Task: estimate the r2SCAN meta-GGA result for a (010)-oriented surface of CoPt$_{3}$Ni$_{2}$ intermetallic [C2/m, No. 12] (d$_{slab}$ = 8.0 Å) (remark: doubtful: it includes the strain energy of another functional's geometry).
Answer: surface energy per unit area 2.1 J/m2

Q: What does r2SCAN meta-GGA give for a (10$\bar{1}$0)-oriented surface of YPdZn intermetallic [P$\bar{6}$2m, No. 189] (d$_{slab}$ = 12.5 Å)?
A: The DOS near E$_{F}$ (about ±0.2 eV) is 0.739 states/eV per atom.